When the etch step (*O)Si(OH)3 + H2O(g) + H2O(g) → *OH + H2O(g) + Si(OH)4(g) (H2O breaking the last Si-O back bond, with a second H2O as the proton's relay; once the site has reacted with 1 H2O) on OH-terminated α-quartz SiO2(0001) (geminal silanols, 9.7 OH/nm²) (1.44 nm² slab model) is calculated with HSE06-D3(BJ)//r2SCAN+rVV10, the computed gap of the thin slab with its surface states (before the step) is 7.48 eV, the highest occupied level of the slab (before the step, relative to vacuum) is -8.87 eV, the lowest unoccupied level of the slab (before the step, relative to vacuum) is -1.38 eV, the computed gap of the thin slab with its surface states (at the transition state) is 7.21 eV, the computed gap of the thin slab with its surface states (after the step, with any gaseous product gone) is 7.25 eV and the highest occupied level of the slab (after the step, with any gaseous product gone, relative to vacuum) is -8.97 eV.

We ran HSE06-D3(BJ)//r2SCAN+rVV10 on the etch step (*N)2(*NH)SiF + HF(g) + NH3(g) → (*N)2SiF2···*NH2 + NH3(g) (HF adding across the Si-N back bond (to *NH), with NH3 as the proton's relay) on β-phase Si3N4 (0001) surface functionalized with fluorine at 6.0 atoms/nm² and NH at 6.0 groups/nm² (1.50 nm² slab model) (remark: one edge is a state of the slab's back) and found that its computed gap of the thin slab with its surface states (before the step) is 4.98 eV, its highest occupied level of the slab (before the step, relative to vacuum) is -6.93 eV, its lowest unoccupied level of the slab (before the step, relative to vacuum) is -1.95 eV, its computed gap of the thin slab with its surface states (after the step, with any gaseous product gone) is 5.00 eV, its highest occupied level of the slab (after the step, with any gaseous product gone, relative to vacuum) is -7.13 eV and its lowest unoccupied level of the slab (after the step, with any gaseous product gone, relative to vacuum) is -2.12 eV.